First-principles data

Formula; Symmetry; Functional; Result
CoO(OH) (cobalt(III) oxide hydroxide); R3m; HSE06+D3; formation energy -1.3 eV per atom
CoO4Sr2; I4/mmm; r²SCAN; formation energy -2.3 eV per atom
HfI7W; Cm; r2SCAN+rVV10; "density 6.18 g/cm³; energy above competing phases 39 meV/atom; cohesive energy 3.41 eV/atom"
O6SiZr2; C2/c; r²SCAN; "density 5.36 g/cm³; energy above competing phases 76 meV/atom; cohesive energy 7.13 eV/atom"